Q: What does r2SCAN+rVV10 give for the reaction O-H* + GaMe3 → O-GaMe2* + CH4 (GaMe3 = trimethylgallium) at a full inhibitor layer of aniline (bound by aniline + OH* → C6H6N* + H2O; 4.5 per nm²) on amorphous Al2O3 with 7.2 OH per nm² (1.11 nm² cell) (remark: one patch of a glass that a learned potential made; the slab has a lower form)?
A: The QTAIM charge of the reacting O atom at the transition state is -1.58 e, the QTAIM charge of the reacting H atom at the transition state is 0.49 e, the QTAIM charge of the reacting Ga atom at the transition state is 1.41 e and the QTAIM charge of the reacting C atom at the transition state is -0.51 e.

Task: estimate the r2SCAN+rVV10 result for the etch step (*O)SiF3 + HF(g) → *OH + SiF4(g) (HF breaking the last Si-O back bond; once the site has reacted with 1 HF) on amorphous SiO2 with 4.1 F per nm² (at the Si that starts bonded to F at 1.56, F at 1.57, F at 1.57 and O at 1.61 Å, whose 1.61 Å bond breaks, 1.45 nm² cell) (remark: one patch of a glass that a learned potential made; one site of one small amorphous model; the surface is metastable, as it has a lower form; charges from the smooth valence density).
Answer: AIM atomic charge of the reacting O at the TS geometry -1.55 e, AIM atomic charge of the reacting Si at the TS geometry 3.29 e, AIM atomic charge of the reacting F at the TS geometry -0.78 e and AIM atomic charge of the reacting H at the TS geometry 0.70 e

Task: estimate the r2SCAN+rVV10 result for the reaction HfCl4 → HfCl3* + Cl* (dissociative adsorption) on clean (-111) facet of monoclinic HfO2 (1.31 nm² cell).
Answer: q_B(reacting O, TS) -1.29 e and q_B(reacting Cl, TS) -0.70 e

Q: What does r2SCAN+rVV10 give for the reaction [C5H6O2]H* + Ti(NMe2)4 → [C5H6O2]Ti(NMe2)3* + HNMe2 (Ti(NMe2)4 = tetrakis(dimethylamido)titanium) at a full inhibitor layer of acetylacetone (enol) (bound by Hacac → C5H7O2* + ½ H2; 2.5 per nm²) on clean Ru(0001) (1.57 nm² cell)?
A: The QTAIM charge of the reacting O atom at the transition state is -1.17 e, the QTAIM charge of the reacting H atom at the transition state is 0.56 e, the QTAIM charge of the reacting Ti atom at the transition state is 2.06 e and the QTAIM charge of the reacting N atom at the transition state is -1.19 e.